According to PBEsol, delafossite YCuO2 (space group R-3m) (+1.6% biaxial strain in the (0001) plane) has a perpendicular strain ε⊥ along the (0001) normal of -1.039 %.